## Ba3Sn2TiO9 (space group No. 123), +1.6% biaxial strain in the (100) plane, other dimensions held
r2SCAN results
mean distance to the nearest neighbour: 2.210 Å
shortest distance from Sn to its first shell of neighbours: 2.048 Å
longest distance from Sn to its first shell of neighbours: 2.131 Å

## TaIr3 (space group No. 221), on the lattice of HfIr3
PBE results
mean distance to the nearest neighbour: 2.804 Å
mean distance from the Ta site to its 12 nearest neighbours: 2.804 Å

## CoIr2Si6 (space group No. 164), on the lattice of CoNi2Si6
PBEsol results
mean distance to the nearest neighbour: 2.265 Å
mean distance from the Ir site to its 8 nearest neighbours: 2.355 Å

## CdI2-type FeI2, +3% biaxial strain in the (0001) plane, other dimensions held
rev-vdW-DF2 results
mean distance to the nearest neighbour: 2.836 Å
shortest distance from I to its first shell of neighbours: 2.836 Å
longest distance from I to its first shell of neighbours: 2.836 Å

## NiFePBr, sheet
PBEsol results
mean distance to the nearest neighbour: 2.194 Å
height between the outermost atoms: 2.778 Å
lattice constant a: 3.469 Å
lattice constant b: 3.709 Å
mean distance from the Ni site to its 8 nearest neighbours: 2.422 Å

## Cr3Mn3Pt2 (space group No. 187), on the lattice of Mo3Mn3Pt2
PBEsol results
remark: doubtful
mean distance to the nearest neighbour: 2.474 Å
mean distance from the Cr site to its 12 nearest neighbours: 2.659 Å

## Rh5Ni3 (space group No. 35), on the lattice of Pt5Ni3
PBE results
mean distance to the nearest neighbour: 2.673 Å
mean distance from the Rh site to its 12 nearest neighbours: 2.715 Å

## InScO3 (space group P63/mmc), on the lattice of InGaO3
PBE results
mean distance to the nearest neighbour: 2.036 Å
mean distance from the Sc site to its 5 nearest neighbours: 1.987 Å

## GaS (space group No. 186), on the lattice of GaSe
PBE+D3(BJ) results
mean distance to the nearest neighbour: 2.401 Å
mean distance from the S site to its 3 nearest neighbours: 2.401 Å

## ordered Sn0.5Si0.5C (space group No. 156), on the lattice of PbSiC2
PBEsol results
mean distance to the nearest neighbour: 2.018 Å
mean distance from the Sn site to its 4 nearest neighbours: 2.163 Å

## Sr2ZrSnO6 (space group No. 123), on the lattice of Ba2ZrSnO6
LDA results
mean distance to the nearest neighbour: 2.228 Å
mean distance from the Sr site to its 12 nearest neighbours: 2.920 Å

## TiVCo2 (space group No. 25), on the lattice of TiTaCo2
PBE results
mean distance to the nearest neighbour: 2.543 Å
mean distance from the V site to its 14 nearest neighbours: 2.801 Å

## ordered In0.75Ga0.25N (space group No. 156), +2% biaxial strain in the (0001) plane, other dimensions held
PBE results
mean distance to the nearest neighbour: 2.124 Å
shortest distance from N to its first shell of neighbours: 1.966 Å
longest distance from N to its first shell of neighbours: 2.223 Å

## ordered InAs0.25Sb0.75 (space group No. 38), on the lattice of Ga4AsSb3
PBEsol results
mean distance to the nearest neighbour: 2.599 Å
mean distance from the In site to its 4 nearest neighbours: 2.645 Å

## SbSI (space group Pnma), +1.5% shear strain between [010] and [100]
PBE+D3(BJ) results
mean distance to the nearest neighbour: 2.707 Å
shortest distance from I to its first shell of neighbours: 3.112 Å
longest distance from I to its first shell of neighbours: 3.128 Å

## Hf2GeTiO8 (space group No. 115), on the lattice of Hf2ZrTiO8
PBEsol results
mean distance to the nearest neighbour: 1.984 Å
mean distance from the Ge site to its 4 nearest neighbours: 1.966 Å

## ZrSiO4 (space group No. 18), on the lattice of GeSiO4
PBEsol results
mean distance to the nearest neighbour: 1.736 Å
mean distance from the Zr site to its 6 nearest neighbours: 1.988 Å

## HfTa4C5 (space group No. 12), +3% shear strain between [010] and [001]
PBEsol results
mean distance to the nearest neighbour: 2.202 Å
shortest distance from C to its first shell of neighbours: 2.196 Å
longest distance from C to its first shell of neighbours: 2.291 Å

## Mn3NiN (space group No. 123), +1% uniaxial strain along [110], other dimensions held
PBEsol results
mean distance to the nearest neighbour: 2.008 Å
shortest distance from N to its first shell of neighbours: 1.855 Å
longest distance from N to its first shell of neighbours: 1.864 Å

## Hg4SSe2Te (space group P3m1), on the lattice of Cd4SSe2Te
PBEsol results
mean distance to the nearest neighbour: 2.630 Å
mean distance from the Hg site to its 4 nearest neighbours: 2.657 Å

## In3AlP4 (space group Cm), -2.4% uniaxial strain along [001], other dimensions held
r2SCAN results
mean distance to the nearest neighbour: 2.438 Å
shortest distance from Al to its first shell of neighbours: 2.353 Å
longest distance from Al to its first shell of neighbours: 2.407 Å

## WVS2Te2 (space group P-6m2), on the lattice of WMoS2Te2
PBE+D3(BJ) results
mean distance to the nearest neighbour: 2.550 Å
mean distance from the V site to its 6 nearest neighbours: 2.658 Å

## BaZrAl4Ge4 (space group No. 10), -1.5% biaxial strain in the (001) plane, other dimensions held
PBE results
mean distance to the nearest neighbour: 2.613 Å
shortest distance from Ba to its first shell of neighbours: 3.103 Å
longest distance from Ba to its first shell of neighbours: 3.644 Å

## GaGeSiO6 (space group No. 3), +1.5% biaxial strain in the (010) plane, other dimensions held
LDA results
mean distance to the nearest neighbour: 1.672 Å
shortest distance from Si to its first shell of neighbours: 1.609 Å
longest distance from Si to its first shell of neighbours: 1.623 Å

## ScGaO3 (space group No. 161), +2% biaxial strain in the (0001) plane, other dimensions held
PBE results
mean distance to the nearest neighbour: 2.003 Å
shortest distance from Sc to its first shell of neighbours: 2.119 Å
longest distance from Sc to its first shell of neighbours: 2.197 Å

## Ba2SrTi3O9 (space group No. 25), +2% uniaxial strain along [010], other dimensions held
PBE results
mean distance to the nearest neighbour: 2.082 Å
shortest distance from Ba to its first shell of neighbours: 2.798 Å
longest distance from Ba to its first shell of neighbours: 3.018 Å

## GeSe2, two-dimensional structure
PBEsol results
mean distance to the nearest neighbour: 2.551 Å
height between the outermost atoms: 3.019 Å
lattice constant a: 3.563 Å
mean distance from the Ge site to its 6 nearest neighbours: 2.551 Å

## tetragonal SrZrO3, -3% uniaxial strain along [110], other dimensions held
PBE results
mean distance to the nearest neighbour: 2.183 Å
shortest distance from O to its first shell of neighbours: 2.062 Å
longest distance from O to its first shell of neighbours: 2.110 Å

## Hg4Sb (space group No. 166), on the lattice of Hg4As
PBEsol results
mean distance to the nearest neighbour: 3.059 Å
mean distance from the Sb site to its 12 nearest neighbours: 3.204 Å

## Hf3GeO8 (space group No. 115), on the lattice of Hf3ZrO8
PBEsol results
mean distance to the nearest neighbour: 2.020 Å
mean distance from the Ge site to its 4 nearest neighbours: 1.991 Å

## SnTiSe4 (space group No. 164), on the lattice of SnGeSe4
r2SCAN+D3(BJ) results
mean distance to the nearest neighbour: 2.636 Å
mean distance from the Ti site to its 6 nearest neighbours: 2.589 Å

## CdSe (space group No. 152)
PBEsol results
remark: doubtful
mean distance to the nearest neighbour: 2.620 Å
lattice constant c: 9.767 Å
mean distance from the Cd site to its 2 nearest neighbours: 2.620 Å